Calculations on ordered Y2MgSe1.5S2.5 (space group Cm) with r2SCAN yield an E_f of -2.11 eV atom⁻¹.